Computed values

## InSb, Ti in an interstitial position
DD-RSH-CAM results
remark: this charge state isn't settled
nearest-neighbour distance dNN of Ti (neighbour: Sb), charge +2: 2.86 Å